PBEsol gives BeOsPb (I4mm, #107) a c44 of 71.83 GPa, a polycrystalline Poisson's ratio ν (Hill average) of 0.238, a v_L (polycrystal) of 4.145 km/s, a polycrystalline shear wave velocity of 2.429 km/s and a Debye temperature Θ_D from the average sound velocity of 320.8 K.

PET-OMat-S (machine-learned potential) predicts that Pb3MoO6 (R-3, #148) has a c44 of 18.39 GPa, a polycrystalline Poisson's ratio ν (Hill average) of 0.395, a v_L (polycrystal) of 3.563 km/s, a polycrystalline shear wave velocity of 1.482 km/s and a Debye temperature Θ_D from the average sound velocity of 194.3 K.

PET-OMAD-S (machine-learned potential) predicts that Y2Cu2GeSn (P3m1, #156) has a c44 of 68.70 GPa, a polycrystalline Poisson's ratio ν (Hill average) of 0.237, a v_L (polycrystal) of 4.804 km/s, a polycrystalline shear wave velocity of 2.821 km/s and a Debye temperature Θ_D from the average sound velocity of 345.9 K.

PET-MAD-S 1.6+D3(BJ) (machine-learned potential) gives YHAt2 (P63/mmc) a c44 of 9.30 GPa and a polycrystalline Poisson's ratio ν (Hill average) of 0.242.

PET-MAD-S 1.6 (machine-learned potential) predicts that Ag2CdGeSe4 (I-4, #82) has a c44 of 16.68 GPa, a polycrystalline Poisson's ratio ν (Hill average) of 0.381, a v_L (polycrystal) of 3.403 km/s, a polycrystalline shear wave velocity of 1.491 km/s and a Debye temperature Θ_D from the average sound velocity of 168.3 K.

PET-OMat-S+D3(BJ) (machine-learned potential) predicts that TiSHI (R3m, #160) has a c44 of 12.40 GPa and a polycrystalline Poisson's ratio ν (Hill average) of 0.261.

PET-OMAD-S (machine-learned potential) predicts that PbLaO2Br (I4mm, #107) has a c44 of 12.55 GPa, a polycrystalline Poisson's ratio ν (Hill average) of 0.227, a v_L (polycrystal) of 3.123 km/s, a polycrystalline shear wave velocity of 1.857 km/s and a Debye temperature Θ_D from the average sound velocity of 220.9 K.

PET-OMat-S (machine-learned potential) gives LaTaN2Se (P4mm, #99) a c44 of 20.90 GPa, a polycrystalline Poisson's ratio ν (Hill average) of 0.324, a v_L (polycrystal) of 4.632 km/s, a polycrystalline shear wave velocity of 2.366 km/s and a Debye temperature Θ_D from the average sound velocity of 294.9 K.

PET-OMAD-S+D3(BJ) (machine-learned potential) predicts that Li2CdSiTe4 (I-42m, #121) has a c44 of 10.51 GPa, a polycrystalline Poisson's ratio ν (Hill average) of 0.355, a v_L (polycrystal) of 3.109 km/s, a polycrystalline shear wave velocity of 1.472 km/s and a Debye temperature Θ_D from the average sound velocity of 162.1 K.

SevenNet-0 (machine-learned potential) predicts that Ba2AgAuAs2 (P-6m2, #187) has a c44 of 16.20 GPa, a polycrystalline Poisson's ratio ν (Hill average) of 0.314, a v_L (polycrystal) of 3.146 km/s, a polycrystalline shear wave velocity of 1.637 km/s and a Debye temperature Θ_D from the average sound velocity of 178.5 K.

SevenNet-0 (machine-learned potential) gives TlGa3Al2As6 (P3m1, #156) a c44 of 19.14 GPa, a polycrystalline Poisson's ratio ν (Hill average) of 0.326, a v_L (polycrystal) of 4.109 km/s, a polycrystalline shear wave velocity of 2.087 km/s and a Debye temperature Θ_D from the average sound velocity of 237.7 K.

SevenNet-l3i5 (machine-learned potential) predicts that HfNbSnC (P-3m1, #164) has a c44 of 46.35 GPa, a polycrystalline Poisson's ratio ν (Hill average) of 0.342, a v_L (polycrystal) of 4.535 km/s, a polycrystalline shear wave velocity of 2.222 km/s and a Debye temperature Θ_D from the average sound velocity of 289.7 K.